Calculated properties

[PBEsol] Ru2GeSi in P2_1, monoclinic, (001) surface, 14.3 Å film: work function = 4.64 eV
[HSE06] Sc3Ta2NbC6, slab cut parallel to the (010) plane, about 14 Å thick ({11-20} on the underlying hexagonal axes), with Zr for the outermost Sc: work function = 3.83 eV